Formula, Space group, System, Functional, Remark, Result
"indium gallium oxide (amorphous, 1 In per 2 Ga)", -, "O atom (of a hydroxyl; neighbours In at 2.13 Å (which has 6 O), In at 2.19 Å (5 O), In at 2.30 Å (6 O); H at 1.000 Å; 1.0 Å from the defect) at interstitial H (charge +1; as a hydroxyl; nearest metals Ga at 2.5 Å, In at 2.6 Å, In at 2.6 Å, In at 2.9 Å and In at 2.9 Å), 1 eV broadening applied, energy calibrant: measured ZnO peak", LAK with a full core hole on r2SCAN geometries, not checked against measurements; a learned potential made the glass; includes a lasting rearrangement of the glass, "σ_peak (O K-edge absorption, 1st of 3 peaks) 0.83 Mb; σ_peak (O K-edge, 2nd of 3 peaks) 1.19 Mb; σ_peak (O K-edge XAS, peak 3 of 3) 0.42 Mb"
amorphous indium gallium zinc oxide with an atomic ratio of In:Ga:Zn = 3:2:1, -, "O atom (bonded to 4 In at 2.09 to 2.42 Å), no defects, quench #4", HSE06 on r2SCAN geometries, such values missed their lab check; a learned potential made the glass, ¹⁷O quadrupole coupling C_Q (eQV_zz/h) 3.41 MHz
GeSe2 with an amorphous structure, -, "reaction Se-Se + H2 → Se-H + H-Se of one molecule with one Se-Se bond, single bond picked as typical, 2.35 Å, attacked Se with Se/Ge neighbour counts 1/1, leaving Se with Se/Ge counts 1/1, angle 94° to the bond", PBE0-D3(BJ) on r2SCAN+rVV10 geometries, not checked against measurements; a learned potential made the glass, energy of the pre-reaction complex relative to the gas-phase molecule and the bare glass -0.16 eV
an O vacancy with added H near the interface of amorphous ZrO2 on amorphous Al2O3, -, 0.6 Å into the amorphous ZrO2 from interface 1, HSE06 hybrid DFT, one site in one model; not checked against measurements, "detachment energy of hydrogen as a free atom, with the charge state staying at 0 2.72 eV; Eb(H) at EF = EC of a-ZrO2 (vs. free H atom, Eb > 0 means bound) 3.05 eV"
N_O point defect close to the interface of amorphous Al2O3 on amorphous InGaZnO4, -, "6.5 Å deep in a-InGaZnO4, measured from interface 1", TASK, one site in one model; a metastable level in HSE06; the glass itself may hold the carrier; includes a wider rearrangement of the stack; an unsure charge correction; its depth differs with its charge; the same calculation in HSE06 missed its lab check, "Et − Ev (+5/+4), a-InGaZnO4 2.08 eV"
amorphous As2Se3, -, "reaction As-As + HF → As-F + H-As of one molecule with one As-As bond, at one 2.51 Å bond picked as typical, with the attacked As bonded to 2 Se and 1 As, and the leaving As to 2 Se and 1 As at angles of 94° and 101° to the bond", transition-state theory on r2SCAN+rVV10, not checked against measurements; a learned potential made the glass; may be several orders of magnitude too high; the highest of 3 saddles; a higher saddle may lie on the way; no tunnelling or back reaction, "common logarithm of the rate constant in s⁻¹ at T = 25 °C, given a molecule neighboring the bond -16.7; log10 of the number of reactions per bond per second at 25 °C when equilibrated with the gas at 1 bar -19.1"
"the aqueous oxidation of the Ge-Ge bond of GeH-Ge at a corner of a ten-atom cage cut from germanium and capped with H, as on a (111) face (a cluster model of germanium) by HO2⁻", -, "3 further explicit waters, etchant at 1 mol/L, multistep oxidation", PBE0-D3(BJ)/SMD//B3LYP-D4, this method missed its lab check; the change with temperature is unreliable; ωB97M-V's barriers for Ge and SiGe are far above those from measured etch rates, common logarithm of the transition-state theory (TST) rate per bond per second in 1 molar etchant at 80 °C -4.7
Ni(iPr-dad)2 adsorbed on Ni/Si-terminated NiSi(111) precovered with 7.8 Ni per nm², -, "1.54 nm² cell, iPr-dad: 1,4-diisopropyl-1,4-diazabutadiene", rev-vdW-DF2, -, sum of net atomic Bader charges over the adsorbate -0.28 e; Δφ on adsorption -1.13 eV; maximum harmonic vibrational wavenumber of the adsorbate 3065 cm⁻¹
SiH(CH3)3 on Cl-precovered Mo(110) (8.0 Cl/nm²), -, 1.12 nm² of surface per periodic cell, r2SCAN+rVV10//rev-vdW-DF2, the same calculation in rev-vdW-DF2 missed its lab check on clean surfaces; an adsorbed state may be short-lived; it may split as it lands, shift in adsorption energy vs. the clean surface (positive if weaker) 0.15 eV
H3O⁺-assisted aqueous reaction of HF with the low-k SiOCH model cluster Si(CH3)2(OH)-OSiH3 that breaks the Si–O bond, -, "microsolvated by 3 additional H2O, c(preassociated etchant) = 1 mol/L, direct path without an adduct", r2SCAN-D4/SMD//B3LYP-D4, this method missed its lab check; the change with temperature is unreliable, log10 of the Eyring rate constant per bond (s⁻¹) at 80 °C and 1 M preassociated etchant -1.1
amorphous-state HfF4, -, "ligand transfer F* + AlH(CH3)2 → H* + AlF(CH3)2, which hands H to a top Hf atom (originally bonded to 6 F), simulation cell with a 1.39 nm² cross-section parallel to the surface", HSE06-D3(BJ)//r2SCAN+rVV10, r2SCAN+rVV10 missed its lab check on barriers; a lower path may exist; one site of one small amorphous model; the barrier may be largely the molecule's release from another site, "barrier height measured from the adsorbed state 1.12 eV; energy of the transition state relative to the isolated reactants -0.76 eV; reverse barrier height referenced to the adsorbed products 0.67 eV; overall activation energy with desorption included, taken as the largest climb from any state to a later one 2.25 eV"
Al vacancy near the interface of SiO2 on polar Al0.25Ga0.75N surfaces, -, "5.9 Å into the Al0.25Ga0.75N from interface 1, the metal face, (0001), of Al0.25Ga0.75N against SiO2, at a site bonded to 4 N, Fermi level at the VBM of Al0.25Ga0.75N, against fcc Al", HISS, one site in one model; a hybrid's energy for a metal is a doubtful reference; not checked against measurements, "ΔEf, charge state -1 10.93 eV"
rocksalt MgO, -, "antimony substitutional on magnesium, q = -1, defect density 1×10²⁰ cm⁻³, without phonon-carrier scattering", PBEsol (partly with r2SCAN force constants) + T-matrix and Boltzmann transport, the same calculation in r2SCAN missed its lab check on dopants that give free carriers; may not be converged in the phonon mesh, LTC at 300 K with the defect modelled solely by its mass difference ΔM 43.8 W/(m K)
(100) surface of Si0.5Ge0.5 in the 2×1 reconstruction with one Cl at each end of every dimer, -, "etch step H(g) → H (on the site's neighbour Ge), with the surface's Si-Ge parted (the first reaction of H• near the Si-Ge back bond of (*Ge)2SiCl2; once the site has reacted with 1 Cl2), near the site: one Ge that starts bonded to Si at 2.37, Si at 2.39, Si at 2.42 and Ge at 2.47 Å, 1.22 nm² cell", transition-state theory on HSE06-D3(BJ)//r2SCAN+rVV10, this method missed its lab check on barriers; another bond may react more easily; includes the strain of a crowded layer; one random arrangement of the alloy; semilocal DFT tends to lower or remove radicals' barriers; the saddle may be that of another motion, log10 of the forward rate per vacant site (s⁻¹) from the gas at a reactant partial pressure of 1 Torr and 25 °C 3.8; log10 of the forward rate per vacant site (s⁻¹) from the gas at a reactant partial pressure of 1 Torr and 250 °C 4.4; log10 of the forward rate per vacant site (s⁻¹) from the gas at a reactant partial pressure of 1 Torr and 600 °C 4.8
Hf(NEtMe)4 adsorbed on bare rutile SnO2(110), -, molecularly adsorbed at 0.58 per nm², HSE06-D3//r2SCAN+rVV10, "not checked against measurements; partly dissociated, with a bond stretched by over 18%; depends on the slab's thickness; at best metastable, as a reacted form is lower in r2SCAN+rVV10", Ead (negative values indicate attraction to the surface) -3.82 eV
a Si vacancy near the interface of Si4O5N2 on Si(001), -, 3.4 Å into the Si from interface 1, TASK, one site in one model; shallow levels aren't counted; a nearby site is lower; a lower state of another sort isn't counted; a broken-symmetry spin state, stable charge state q for EF = EV (Si) 0.00 e; thermodynamically stable charge state for EF at the Si CBM -2 e
unfunctionalized GaN(10-10), -, "ordered monolayer of the carboxylic acid C5H10O2 (R-COOH → RCOO* + H*, R = butyl, H* on a surface anion), packing density 4.06 molecules/nm², 2 per supercell", rev-vdW-DF2, -, no. of gauche bonds in tails 0 per cell; average number of bonds to the surface 1.5 per molecule; average O–Ga bond length (molecule–surface) 1.96 Å
clean Cu(110) surface, -, "surface Cu atom (bonded to H and 7 Cu, and to Si of the adsorbate; 0.1 Å above the adsorbate-free surface's top heavy atom; one of 3 alike) beside the adsorbed product of the step SiH4 → SiH3* + H*, adsorbed at a surface density of 0.93 × 10¹⁴ per cm²", r2SCAN on r2SCAN+rVV10 geometries, the product may have lower forms, ground-state Bader charge of Cu 0.06 e; Bader charge of Cu with the core hole (hole charge included) 0.54 e; initial-state Cu 2p3/2 CLS range over like atoms (max − min) 0.32 eV
"Sr-doped polar orthorhombic (Pca2_1) ZrO2 with Sr on 3.12% of cation sites, compensating vacancies on 1.56% and uncompensated vacancies on 1.56% of the O sites", -, "zero stress, one Zr31SrO62 special quasirandom structure (SQS)", DFT (PBEsol), not checked against measurements, a lattice parameter 5.261 Å; lattice constant b 5.052 Å; lattice constant c 5.088 Å
hexagonal TaB2, P6/mmm, silver substitutional on tantalum, RPBE on r2SCAN geometries, not checked against measurements, "Ag impurity formation energy, referenced to bulk Ag and bulk Ta 3.88 eV"
cubic SiC, F-43m, "substitutional Cu on the Si site at the Si core of a Lomer dislocation, Burgers vector 1/2⟨110⟩, line along ⟨110⟩, glide plane (001), core structure: 5/7 ring, one defect per 12.3 Å of line", HSE06 on r2SCAN geometries, not checked against measurements; the crystal between the cell's cores is strongly sheared, bulk defect level (0/-1) above Ev 1.39 eV; bulk defect level (-1/-2) above Ev 1.93 eV
an O vacancy with added 2 H near the interface of amorphous HfO2 on amorphous SiO2 (model 2), -, 0.3 Å into the amorphous HfO2 from interface 1, HSE06 hybrid DFT, one site in one model; not checked against measurements, "binding energy (positive if bound) relative to 2 separate atoms of interstitial H 3.9 Å into the amorphous SiO2, Fermi level at the CBM of amorphous HfO2 -1.20 eV"
wurtzite ZnO, -, "nitrogen substitutional on oxygen complexed with interstitial hydrogen, total magnetic moment 1 μB for q = +3 and 0 μB for q = +2", HSE06 + one-dimensional multiphonon theory, "one charge is never the lowest (negative U); the pair isn't bound at some charges; other routes probably dominate; such values missed their lab check badly, and real capture can be far faster", "σn(T = 300 K) for direct multiphonon capture of an electron at a defect of charge +3 9.7e-19 cm²; σn(T = 150 K) for direct multiphonon capture of an electron at a defect of charge +3 4.8e-19 cm²; σn(T = 450 K) for direct multiphonon capture of an electron at a defect of charge +3 1.8e-18 cm²; nonradiative electron capture coefficient at 300 K, direct multiphonon emission, for a center initially in charge state +3 2.3e-11 cm³/s; thermal activation energy of σn near 300 K, electron capture at q = +3 0.04 eV"
Ga vacancy near the interface between Al2O3 and GaN(0001), -, "0.8 Å inside GaN from interface 1, Al2O3/GaN on the (0001) Ga face", HSE06 hybrid DFT, one site in one model; a metastable level; includes a wider rearrangement of the stack; this method missed its lab check, "trap energy ET − EV for the -1/-2 transition, with respect to the GaN valence band 1.67 eV"